Calculated properties

Crystal	Case	Theory	Remark	Result
gaseous Hf(CH2tBu)Cl3	name: trichloro(neopentyl)hafnium	G0W0@ωB97X-D3(BJ)//ωB97X-D3(BJ)	not checked against measurements	binding energy of occupied level 7 (counted from the highest, with levels of like energy grouped) 13.2 eV; binding energy of occupied level 8 (counted from the highest, with levels of like energy grouped) 13.2 eV; binding energy of occupied level 9 (counted from the highest, with levels of like energy grouped) 13.8 eV; binding energy of occupied level 10 (counted from the highest, with levels of like energy grouped) 14.1 eV; binding energy of occupied level 11 (counted from the highest, with levels of like energy grouped) 14.5 eV; binding energy of occupied level 12 (counted from the highest, with levels of like energy grouped) 15.5 eV
gaseous Pd(O2CH)	name: (formato)palladium	G0W0@ωB97X-D3(BJ)//ωB97X-D3(BJ)	not checked against measurements	binding energy of occupied level 7 (counted from the highest, with levels of like energy grouped) 11.0 eV; binding energy of occupied level 8 (counted from the highest, with levels of like energy grouped) 11.2 eV; binding energy of occupied level 9 (counted from the highest, with levels of like energy grouped) 11.4 eV; binding energy of occupied level 10 (counted from the highest, with levels of like energy grouped) 11.8 eV; binding energy of occupied level 11 (counted from the highest, with levels of like energy grouped) 12.1 eV; binding energy of occupied level 12 (counted from the highest, with levels of like energy grouped) 12.4 eV
gaseous TaOI2	name: diiodooxotantalum	G0W0@ωB97X-D3(BJ)//ωB97X-D3(BJ)	not checked against measurements	binding energy of occupied level 7 (counted from the highest, with levels of like energy grouped) 12.5 eV; binding energy of occupied level 8 (counted from the highest, with levels of like energy grouped) 12.7 eV; binding energy of occupied level 9 (counted from the highest, with levels of like energy grouped) 13.0 eV; binding energy of occupied level 10 (counted from the highest, with levels of like energy grouped) 13.0 eV; binding energy of occupied level 11 (counted from the highest, with levels of like energy grouped) 21.3 eV; binding energy of occupied level 12 (counted from the highest, with levels of like energy grouped) 27.8 eV
gaseous W(CO)4(PH3)	name: tetracarbonyl(phosphine)tungsten	G0W0@ωB97X-D3(BJ)//ωB97X-D3(BJ)	not checked against measurements	binding energy of occupied level 7 (counted from the highest, with levels of like energy grouped) 14.5 eV; binding energy of occupied level 8 (counted from the highest, with levels of like energy grouped) 14.7 eV; binding energy of occupied level 9 (counted from the highest, with levels of like energy grouped) 15.0 eV; binding energy of occupied level 10 (counted from the highest, with levels of like energy grouped) 15.4 eV; binding energy of occupied level 11 (counted from the highest, with levels of like energy grouped) 15.6 eV; binding energy of occupied level 12 (counted from the highest, with levels of like energy grouped) 15.9 eV
gaseous isoprene	name: 2-methyl-1,3-butadiene	G0W0@ωB97X-D3(BJ)//ωB97X-D3(BJ)	-	binding energy of occupied level 7 (counted from the highest, with levels of like energy grouped) 14.7 eV; binding energy of occupied level 8 (counted from the highest, with levels of like energy grouped) 15.7 eV; binding energy of occupied level 9 (counted from the highest, with levels of like energy grouped) 16.2 eV; binding energy of occupied level 10 (counted from the highest, with levels of like energy grouped) 17.7 eV; binding energy of occupied level 11 (counted from the highest, with levels of like energy grouped) 19.8 eV
gaseous YH(OiPr)2	name: hydridodiisopropoxoyttrium	G0W0@ωB97X-D3(BJ)//ωB97X-D3(BJ)	not checked against measurements	binding energy of occupied level 7 (counted from the highest, with levels of like energy grouped) 14.7 eV; binding energy of occupied level 8 (counted from the highest, with levels of like energy grouped) 15.2 eV; binding energy of occupied level 9 (counted from the highest, with levels of like energy grouped) 16.0 eV; binding energy of occupied level 10 (counted from the highest, with levels of like energy grouped) 19.0 eV; binding energy of occupied level 11 (counted from the highest, with levels of like energy grouped) 22.4 eV; binding energy of occupied level 12 (counted from the highest, with levels of like energy grouped) 24.1 eV
gaseous SiMe3(OEt)	name: ethoxytrimethylsilane	G0W0@ωB97X-D3(BJ)//ωB97X-D3(BJ)	-	binding energy of occupied level 7 (counted from the highest, with levels of like energy grouped) 14.1 eV; binding energy of occupied level 8 (counted from the highest, with levels of like energy grouped) 14.2 eV; binding energy of occupied level 9 (counted from the highest, with levels of like energy grouped) 14.4 eV; binding energy of occupied level 10 (counted from the highest, with levels of like energy grouped) 14.7 eV; binding energy of occupied level 11 (counted from the highest, with levels of like energy grouped) 14.9 eV; binding energy of occupied level 12 (counted from the highest, with levels of like energy grouped) 16.2 eV
gaseous Pd(allyl)(NH2)	name: (allyl)(amido)palladium	G0W0@ωB97X-D3(BJ)//ωB97X-D3(BJ)	not checked against measurements	binding energy of occupied level 7 (counted from the highest, with levels of like energy grouped) 13.1 eV; binding energy of occupied level 8 (counted from the highest, with levels of like energy grouped) 13.9 eV; binding energy of occupied level 9 (counted from the highest, with levels of like energy grouped) 14.3 eV; binding energy of occupied level 10 (counted from the highest, with levels of like energy grouped) 15.0 eV; binding energy of occupied level 11 (counted from the highest, with levels of like energy grouped) 15.4 eV; binding energy of occupied level 12 (counted from the highest, with levels of like energy grouped) 17.0 eV
gaseous B(NH2)2	name: diamidoboron	G0W0@ωB97X-D3(BJ)//ωB97X-D3(BJ)	not checked against measurements	binding energy of occupied level 7 (counted from the highest, with levels of like energy grouped) 17.9 eV; binding energy of occupied level 8 (counted from the highest, with levels of like energy grouped) 26.8 eV; binding energy of occupied level 9 (counted from the highest, with levels of like energy grouped) 27.6 eV
gaseous Ni(NH3)	name: amminenickel	G0W0@ωB97X-D3(BJ)//ωB97X-D3(BJ)	not checked against measurements; a ground state's spin is unsure; spin-contaminated	binding energy of occupied level 7 (counted from the highest, with levels of like energy grouped) 13.4 eV; binding energy of occupied level 8 (counted from the highest, with levels of like energy grouped) 13.5 eV; binding energy of occupied level 9 (counted from the highest, with levels of like energy grouped) 18.0 eV; binding energy of occupied level 10 (counted from the highest, with levels of like energy grouped) 29.1 eV
gaseous TiCpMe3	name: (cyclopentadienyl)trimethyltitanium	G0W0@ωB97X-D3(BJ)//ωB97X-D3(BJ)	not checked against measurements	binding energy of occupied level 7 (counted from the highest, with levels of like energy grouped) 13.6 eV; binding energy of occupied level 8 (counted from the highest, with levels of like energy grouped) 14.0 eV; binding energy of occupied level 9 (counted from the highest, with levels of like energy grouped) 17.8 eV; binding energy of occupied level 10 (counted from the highest, with levels of like energy grouped) 18.2 eV; binding energy of occupied level 11 (counted from the highest, with levels of like energy grouped) 21.1 eV; binding energy of occupied level 12 (counted from the highest, with levels of like energy grouped) 22.8 eV
gaseous OPh	name: phenoxyl radical	G0W0@ωB97X-D3(BJ)//ωB97X-D3(BJ)	not checked against measurements	binding energy of occupied level 7 (counted from the highest, with levels of like energy grouped) 12.5 eV; binding energy of occupied level 8 (counted from the highest, with levels of like energy grouped) 13.2 eV; binding energy of occupied level 9 (counted from the highest, with levels of like energy grouped) 13.5 eV; binding energy of occupied level 10 (counted from the highest, with levels of like energy grouped) 13.7 eV; binding energy of occupied level 11 (counted from the highest, with levels of like energy grouped) 14.5 eV; binding energy of occupied level 12 (counted from the highest, with levels of like energy grouped) 14.8 eV